Simulation summary

RhAl intermetallic in Pm-3m, #221, 0.2 at% Rh above stoichiometry by r2SCAN + dilute-defect thermodynamics (remark: this method missed its lab check on diffusion in compounds; a lower path may exist) -> Ea = E_f + Em for diffusion by the Al interstitial mechanism at 300 °C, effective value 9.07 eV